First-principles data

TM predicts that monoclinic CdSnAsSb (space group Cc) has a calculated gap between filled and empty levels of 0.021 eV.